Simulation summary

When the splitting of a free SiF3O molecule into neutral SiOF2 and F fragments is calculated with ωB97M-V//ωB97X-D3(BJ) (remark: not checked against measurements), the bond dissociation energy at 0 K is 4.20 eV. We ran DFT-HSE06 on Li_i in theta-Al2O3 (C2/m) (lowest-energy state along the hop path) (remark: not checked against measurements) and found that its lowest principal value of the force dipole tensor at defect charge q = +1, Fermi level at the top of the valence band (positive when it dilates the crystal) is 0.3 eV, its intermediate principal double-force moment of the defect (elastic dipole, positive = expansive), charge +1, Fermi level at the top of the valence band is 6.7 eV and its largest elastic dipole eigenvalue at charge +1, Fermi energy at the valence-band maximum (positive if the lattice expands) is 13.2 eV. When the etch step (*O)3Si(CH3) + HF(g) → (*O)3SiF + CH4(g) (HF replacing CH3) on hydroxylated (101) face of α-cristobalite (SiO2) bearing 4.9 Q³ silanols per nm² (periodic slab with a lateral area of 1.63 nm²) is calculated with RPBE//r2SCAN+rVV10 (remark: not checked against measurements), the initial-state adsorption energy Ead (negative for binding) is -0.30 eV, the energy of the separated products relative to the separated reactants is -1.42 eV, the reaction energy E_rxn (separated reactants to separated products, best of the sites sampled) is -1.49 eV, the E(adsorbed products) − E(separated reactants) is -1.37 eV and the desorption energy of the gas-phase product is -0.05 eV. When Te-doped Si (Fd-3m, 7.7×10²⁰ cm⁻³, 1.56 at.% substitutional Te) (neutral dopants in a periodic supercell, undoped r2SCAN lattice parameters, without SOC) is calculated with DFT-r2SCAN (remark: not checked against measurements), the ΔEV on doping (host-core aligned) is -0.090 eV, the Bloch character retained by the valence band edge is 98 %, the Te share of the VB edge is 2.8 %, the ΔEC on doping (host-core aligned) is -0.172 eV, the CBM spectral weight is 83 % and the Te share of the CB edge is 9.1 %. We ran one-shot HSE06 on r2SCAN+rVV10 orbitals and geometries on a free-standing (100) film of 6 cation layers cut from monoclinic (P21/c) ZrO2 (at +3% biaxial strain, bare) (remark: not checked against measurements; the k-mesh can miss a band edge) and found that its mean IE of the two faces is 8.32 eV, its electron affinity referenced to the mean vacuum level of the two surfaces is 3.29 eV and its theoretical band-gap energy (counting any surface states) is 5.03 eV. When Rh on Si's site paired with one Si vacancy in RhSi (Pnma) is calculated with DFT-PBEsol (remark: not checked against measurements), the E_bind (> 0 is attractive) for Si vacancy and Rh on Si's site is 0.49 eV. We ran r2SCAN on r2SCAN+rVV10 geometries on a (210) slab in vacuum with 16 cation layers cleaved from bulk rock-salt MgO (space group Fm-3m) (2×1 supercell, 2 H2O adsorbed on each surface per 39 Å² cell) (remark: not checked against measurements; sensitive to the arrangement of H) and found that its absolute value of the vacuum-level discontinuity across the film is 0.01 eV. When the reaction O-InMe2* + H2O → O-InMe(OH)* + CH4 (co-reactant's ligand exchange; following O-H* + InMe3 → O-InMe2* + CH4; the grafted In is bonded to one O and one OH of the surface) on hydroxylated rutile SnO2 (110) surface with terminal and bridging OH densities of 4.7 and 4.7 nm⁻² respectively (1.29 nm² slab cell) is calculated with r2SCAN+rVV10 (remark: sensitive to the slab's thickness), the lower bound on ν‡ (imaginary mode, absolute value) is 1229 1/cm.